Within DFT-PBEsol, a (11-20)-oriented surface of In5P3Sb2 (R3m) (d_slab = 8.7 Å) is found to have a surface energy of 0.5 J m⁻².
A (100)-oriented surface of ThRu2Ge2 (I4/mmm) (d_slab = 6.4 Å) was studied in DFT-r2SCAN, where its surface energy equals 2.0 J m⁻².
The (10-10) surface of TiPdGe (P-62m) (18.9 Å film) was studied in DFT-r2SCAN, where its surface energy equals 1.7 J m⁻².
Within DFT-PBEsol, a (100)-oriented surface of Na3LiAgCl3Br2 (Imm2) (d_slab = 7.9 Å) is found to have a surface energy of 0.3 J m⁻².
As measured, the (001) surface of MgO (Fm-3m) has a surface energy of 1.2 J/m² (rock-salt, (001) face). Within DFT-PBEsol, the (001) surface of MgO (Fm-3m) (12.6 Å film) is found to have a surface energy of 1.0 J m⁻².
Within DFT-PBEsol, a (010)-oriented surface of Ti2Nb3CN4 (Immm) (d_slab = 8.6 Å) is found to have a surface energy of 1.5 J m⁻².
Within PET-OMat-S (machine-learned potential), the (010) surface of Ta2AsP (Imm2) (6.8 Å film) is found to have a surface energy of 2.4 J m⁻².
The (100) surface of ZrTiN (Cmmm) (13.9 Å film) was studied in r²SCAN+SOC (remark: doubtful: it includes the strain energy of another functional's geometry), where its surface energy equals 2.1 J m⁻².